First-principles data

At the B2GP-PLYP-D3(BJ)//ωB97X-D3(BJ) level, the formation of the MoO2Cl⁺/H⁻ ion pair in electron collisions with free MoO2HCl molecules (remark: not checked against measurements) shows a thermochemical threshold Eth(0 K) of 11.54 eV.
According to r2SCAN, the F_O defect in a-In-Ga-Zn-O with a cation ratio of In:Ga:Zn = 2:1:2 (charge +1, as a fluoride ion, with F bonded to Ga at 1.90 Å, Zn at 2.16 Å, Ga at 2.21 Å) (remark: a learned potential made the glass) has a highest harmonic vibrational frequency of the defect atoms (host fixed) of 425 1/cm and a q_Bader of that F of -0.80 e.
At the PBEsol ΔSCF on r2SCAN+rVV10 geometries level, a surface Hf atom (bonded to 6 O, and to O of the adsorbate; 3.1 Å below the adsorbate-free surface's top heavy atom; one of 2 alike) beside adsorbed atomic O on am-HfO2 with a surface OH concentration of 6.7 per nm² (coverage 0.84 per nm²) (remark: its lab check passed, but had no case like this; one small patch, and a learned potential made the glass; a bond of the surface opens; less sure for a transition metal in a compound) shows a Hf 4f7/2 CLS relative to the substrate component of 0.20 eV.
At the r2SCAN level, an O vacancy with added 2 F near the interface of amorphous HfO2 on amorphous InGaZnO4 (6.3 Å into the amorphous InGaZnO4 from interface 1) (remark: one site in one model; a nearby site is lower; a lower state of another sort isn't counted; a lower structure may be missing; not checked against measurements) shows a total detachment energy of 2 F to free atoms, Fermi level at the valence band edge of amorphous InGaZnO4 of 6.21 eV, a binding energy of 2 F relative to free atoms (positive = bound), with the Fermi level at midgap of amorphous InGaZnO4 of 7.73 eV and a passivation energy gain relative to 2 free F atoms (positive = bound), for the Fermi level at EC in a-InGaZnO4 of 9.24 eV.
According to LDA, polar orthorhombic (Pca21) ZrO2 with In on 3.12% of the cation sites and Nb on 3.12% of the cation sites (stress-free, one quasi-random Zr30InNbO64 cell, single domain, axis 1 the long one and 3 along the polarization as counted from fluorite) (remark: not checked against measurements) has a 33 component of the piezoelectric stress tensor e of -1.78 C m⁻², a 31 component of the piezoelectric stress tensor e of -1.38 C m⁻², a 32 component of the piezoelectric stress tensor e of -1.73 C m⁻², a 15 component of the piezoelectric stress tensor e of -0.20 C m⁻² and a 24 component of the piezoelectric stress tensor e of 0.78 C m⁻².
According to r2SCAN+rVV10, the reaction Si-O + HBr → Si-Br + H-O of one molecule with one Si-O bond in non-crystalline Si2N2O (at one 1.64 Å bond picked as typical, with the attacked Si bonded to 1 O and 3 N, and the leaving O to 2 Si at an angle of 126° to the bond, with the molecule beside it, before it reacts) (remark: a learned potential made the glass) has an atoms-in-molecules (AIM) charge on the Si undergoing attack of 3.12 e, a net atomic charge of the leaving O from Bader analysis of -1.64 e, a Bader charge of the bromine from the molecule of -0.14 e and a transferred-H Bader charge of 0.19 e.
According to r2SCAN molecular dynamics, a knocked-on silicon atom in silicon nitride (Si3N4) (β-Si3N4 structure, bonded to 4 N, 182-atom cell at 0 K, kicked about 3° off [11-20], 25° from pointing at a bonded neighbour, on a line that passes 0.7 Å from the N atom 1.6 Å ahead) has a maximum PKA displacement at a recoil energy of 11.9 eV of 0.86 angstrom, a maximum PKA displacement at a recoil energy of 17.2 eV of 1.18 angstrom, a maximum PKA displacement at a recoil energy of 20.6 eV of 1.46 angstrom, a maximum PKA displacement at a recoil energy of 24.8 eV of 1.88 angstrom, a maximum PKA displacement at a recoil energy of 29.7 eV of 2.15 angstrom and a maximum PKA displacement at a recoil energy of 35.7 eV of 2.42 angstrom.
According to PBEsol, SrTiO3 crystallized in a perovskite lattice ((111) film at -0.5% biaxial strain, space group P1, pseudocubic axes a ≤ b ≤ c, single domain at 0 K and fixed strain) (remark: the same calculation in r2SCAN+rVV10 missed its lab check; functionals disagree on whether it's polar; seems to include a switch that may be irreversible; the cell is polar, so this may be a frozen ferroelectric's response; its symmetry isn't settled; omits the quantum motion that keeps real SrTiO3 non-polar) has a large-signal out-of-plane permittivity over ±1 MV/cm of 304, an out-of-plane induced polarization at 1 MV/cm (stiffer sense) of 18.18 μC cm⁻² and a dielectric energy storage density under 1 MV/cm perpendicular to the film for the stiffer field sign of 5.71 J/cm³.
At the r2SCAN+rVV10 level, CF2 on α-cristobalite SiO2(101) with 4.9 F/nm² (coverage 0.61 per nm², intact) (remark: at best metastable, as a reacted form is lower in r2SCAN+rVV10) shows a net Bader charge of the adsorbate of 0.02 e and a vacuum-level change caused by the adsorbate of -0.14 eV.
According to ωB97X-D3(BJ), gaseous InMe3(PH3)⁻ (doublet, in loosely held pieces, anion of: trimethyl(phosphine)indium) has a zero-point vibrational energy (ZPVE) of 3.524 eV.
At the HSE06-D3(BJ)//r2SCAN+rVV10 level, dicarbonyl(methylcyclopentadienyl)(nitrosyl)molybdenum adsorbed on Cu2O(100) model of the Cu native oxide, with 5.6 bridging OH sites per nm² (1.43 nm² cell) (remark: not checked against measurements) shows an adsorption energy of the intact molecule, negative when bound of -1.03 eV.
According to r2SCAN-D4/SMD//B3LYP-D4, the transformation of Si(OSiH3)3(OP(O)(OH)2) into SiF(OSiH3)2(OP(O)(OH)2) by aqueous HF with SiH3(OH) as the by-product (undissociated molecules at 1 mol/L in pure water, no explicit solvent) (remark: checked against only a few measurements; the continuum hydrates HF too weakly) has a Gibbs free energy change for the reaction at 25 °C of -27.0 kJ mol⁻¹.